DFT results

optB86b-vdW run on a bilayer of GaSe-type GaInS2 (S-In-Ga-S from the bottom) on ZrS2 in AbC BccB stacking, sites lettered from the bottom, anions in capitals, strained to a common lattice (remark: not checked against measurements) finished: energy relative to AbC AbbA stacking = 13.48 meV per unit cell, spacing of the atomic planes bounding the van der Waals gap = 3.047 angstrom, out-of-plane potential difference (top minus bottom, in vacuum) = 379.0 mV, interlayer shear mode of rigid layers = 13.6 cm⁻¹, interlayer breathing mode frequency in the rigid-layer approximation = 33.6 cm⁻¹
HSE06-D3(BJ) on r²SCAN+rVV10 geometries run on bilayer of GaSe-type GaInS2 (S-In-Ga-S from the bottom) on SnSe2 in AbC BccB stacking, sites labeled bottom to top, uppercase for anions and lowercase for cations, strained to the same lattice parameter (remark: not checked against measurements; sensitive to the layer spacing, which this method didn't relax) finished: energy relative to AbC AbbA stacking = 4.91 meV per unit cell
HSE06-D3(BJ) on r²SCAN+rVV10 geometries run on a bilayer of GaSe-type Ga2SSe (S-Ga-Ga-Se from the bottom) on HfS2 in AbC BccB stacking, sites lettered from the bottom, anions in capitals, strained to a common lattice (remark: not checked against measurements; sensitive to the layer spacing, which this method didn't relax) finished: energy relative to AbC AbbA stacking = 17.20 meV per unit cell